Calculated properties

When YBS3 (C2/m, #12) (+2.25% biaxial strain in the (001) plane, other dimensions held) is calculated with HSE, the mean distance to the nearest neighbour is 2.101 Å, the shortest distance from Y to its first shell of neighbours is 2.788 Å and the longest distance from Y to its first shell of neighbours is 3.066 Å.
When Zr2Ir (I4/mcm, #140) (+1.5% shear strain between [100] and [001]) is calculated with r²SCAN, the mean distance to the nearest neighbour is 2.790 Å, the shortest distance from Zr to its first shell of neighbours is 2.790 Å and the longest distance from Zr to its first shell of neighbours is 3.703 Å.
When Cs5AuCl4 (I4/mmm) (on the lattice of Cs5AuBr4) is calculated with r²SCAN, the mean distance to the nearest neighbour is 3.608 Å and the mean distance from the Cl site to its 6 nearest neighbours is 3.646 Å.
We ran r²SCAN on MgCN2 (R-3m) (+2% biaxial strain in the (0001) plane, other dimensions held) and found that its mean distance to the nearest neighbour is 1.477 Å, its shortest distance from C to its first shell of neighbours is 1.226 Å and its longest distance from C to its first shell of neighbours is 1.226 Å.
We ran r²SCAN on HfPdAgAl (F-43m, #216) (on the lattice of HfPdAgIn) and found that its mean distance to the nearest neighbour is 2.869 Å and its mean distance from the Al site to its 8 nearest neighbours is 2.869 Å.
When MnNbVO6 (P1, #1) (on the lattice of CuNbVO6) is calculated with GGA-PBEsol, the mean distance to the nearest neighbour is 1.809 Å and the mean distance from the Mn site to its 4 nearest neighbours is 1.963 Å.
We ran r²SCAN on LuPd (Cmcm, #63) (on the lattice of YPd) and found that its mean distance to the nearest neighbour is 2.903 Å and its mean distance from the Lu site to its 7 nearest neighbours is 2.982 Å.
When BaSrGa2Sn2 (P4mm, #99) (on the lattice of BaSrGa2Al2) is calculated with r²SCAN, the mean distance to the nearest neighbour is 3.011 Å and the mean distance from the Sn site to its 4 nearest neighbours is 2.897 Å.
When Sc3AgAl2 (P4/mmm, #123) (on the lattice of Sc3CuAl2) is calculated with r²SCAN, the mean distance to the nearest neighbour is 2.891 Å and the mean distance from the Ag site to its 8 nearest neighbours is 2.909 Å.
When fergusonite LaNbO4 (C2/c) (+2% biaxial strain in the (010) plane, other dimensions held) is calculated with r²SCAN, the mean distance to the nearest neighbour is 1.984 Å, the shortest distance from O to its first shell of neighbours is 1.858 Å and the longest distance from O to its first shell of neighbours is 1.904 Å.
When ZnGaAlSeTe3 (P1, #1) (on the lattice of ZnInAlSeTe3) is calculated with HSE, the mean distance to the nearest neighbour is 2.551 Å and the mean distance from the Ga site to its 4 nearest neighbours is 2.615 Å.
We ran r²SCAN on Heusler FeCo2Ge (Fm-3m, #225) (+2.4% uniaxial strain along [110], other dimensions held) and found that its mean distance to the nearest neighbour is 2.469 Å, its shortest distance from Ge to its first shell of neighbours is 2.469 Å and its longest distance from Ge to its first shell of neighbours is 2.510 Å.
We ran GGA-PBEsol on VZn (P2_1/m, #11) (on the lattice of VCu) and found that its mean distance to the nearest neighbour is 2.400 Å and its mean distance from the Zn site to its 12 nearest neighbours is 2.597 Å.
We ran r²SCAN on K2Au2Se3S (Amm2, #38) (on the lattice of Rb2Au2Se3S) and found that its mean distance to the nearest neighbour is 2.709 Å and its mean distance from the K site to its 14 nearest neighbours is 3.702 Å.
When CoAsO4 (C2/m, #12) (+2.4% biaxial strain in the (100) plane, other dimensions held) is calculated with r²SCAN+D3(BJ), the mean distance to the nearest neighbour is 1.870 Å, the shortest distance from As to its first shell of neighbours is 1.825 Å and the longest distance from As to its first shell of neighbours is 1.915 Å.
When InSbS3 (Cmc21) (on the lattice of InAsS3) is calculated with r²SCAN+D3(BJ), the mean distance to the nearest neighbour is 2.544 Å and the mean distance from the Sb site to its 3 nearest neighbours is 2.522 Å.